Simulation summary

We ran LDA on Br substituting for Se in Pd8Zn2Se (space group P4/mmm, #123) (1/4 substitution) and found that its near-Fermi-level density of states (DOS, window half-width ≈ 0.4 eV) is 0.692 states/eV per atom.
We ran r²SCAN on Ag substituting for Os in Os2B3 (space group P63/mmc, #194) (1/16 substitution) (remark: doubtful) and found that its substitution energy is 4.1 eV.
When Se substituting for As in Ba2ZnAsSb (space group P21/m) (12.5% Se) is calculated with r²SCAN (remark: doubtful: the moment doesn't fit the electron count, so bands are partly filled on this k-mesh), the M_tot per cell is 0.822 Bohr magnetons and the largest on-site spin moment is 0.034 Bohr magnetons.
When a neutral Rh vacancy (next to 6 Mg and 2 Sn) in Mg5Rh6Sn (space group C2/m) (36-atom cell, from the pure elements) is calculated with GAM (remark: doubtful: it includes the strain energy of another functional's geometry), the formation enthalpy is 2.3 eV.
We ran WC on a (110) film of InGaBi2 (about 13 Å thick (on the ordered crystal's own axes), with Sb for the outermost Bi) (remark: doubtful) and found that its near-Fermi-level density of states (DOS, window half-width ≈ 0.2 eV) is 0.415 states/eV per atom.
We ran MS-PBEl on the CaAg2SiSe4 (100) surface (space group I222, #23) (14.1 Å thick film) (remark: doubtful: it includes the strain energy of another functional's geometry) and found that its surface energy γ is 0.1 J m-2.
When Zn substituting for In in InGa2AlP4 (space group Pm) (1 in 4) is calculated with PET-MAD-S 1.6 (machine-learned potential), the substitution energy is 0.1 eV.
When a (110) film of BeGeN2 (about 7 Å thick (on the ordered crystal's own axes), with Cd for the outermost Be) is calculated with HISS+SOC, the theoretical energy band gap is 2.1 eV.
When In substituting for Cd in CdZn2S3 (space group Imm2) (1 in 5) is calculated with r²SCAN, the substitution energy is 1.4 eV.
When the AlB2 (10-11) surface (space group P6/mmm, #191) (6.1 Å thick film) is calculated with HISS, the theoretical energy band gap is 0.0 eV.
When the neutral Ti vacancy (site 2 of 3) in Ti5In2 (space group C2/m, #12) (28-site supercell, μ_Ti at the Ti-rich limit) is calculated with r2SCAN+D3(BJ)-ATM+SOC (remark: doubtful: it includes the strain energy of another functional's geometry), the formation enthalpy is 2.3 eV.
We ran BEEF-vdW on the (001) surface of Zr2IrP (space group P21/m) (21.2 Å film) and found that its near-Fermi-level density of states (DOS, window half-width ≈ 0.2 eV) is 0.777 states/eV per atom.
When the MgHg2SeTe2 (010) surface (space group Cm, #8) (9.0 Å thick film) is calculated with HISS+SOC (remark: doubtful: it includes the strain energy of another functional's geometry), the surface energy γ is 0.2 J m-2.
We ran HSE on the neutral Se vacancy (next to 1 In and 3 Mg) in Mg2CuInSe4 (space group Cm, #8) (supercell size: 32 atoms) and found that its theoretical HOMO-LUMO energy gap ΔEHL is 0.840 eV.
When a neutral Ge interstitial in Ge5Si7 (space group P-4m2) (48-atom cell, Ge-rich) is calculated with LDA (remark: doubtful: it includes the strain energy of another functional's geometry), the formation enthalpy is 3.3 eV.
When the (110) surface of CdHg2Se2Te (space group Cmc21) (19.8 Å film) is calculated with r2SCAN+D3(BJ)-ATM, the electron affinity (EA) is 4.8 eV.